Crystal & Symmetry & System & Functional & Result \\
\hline
In$_{4}$Rh$_{3}$ & #166 & - & r2SCAN meta-GGA & density of electronic states g(E) within roughly 0.4 eV on either side of the Fermi level 0.456 states/eV per atom \\
PoTe$_{3}$Y$_{4}$ & #221 & - & HSE06 hybrid DFT & bulk elastic modulus 65 GPa \\
ZrTaC & C2/m & (110) surface, 9.1 Å film & HSE06 hybrid DFT & work function Φ 2.85 eV \\
Al$_{3}$AsInP$_{2}$Sb & #8 & - & TASK & reciprocal of the direction-averaged inverse hole effective mass 0.287 m₀ \\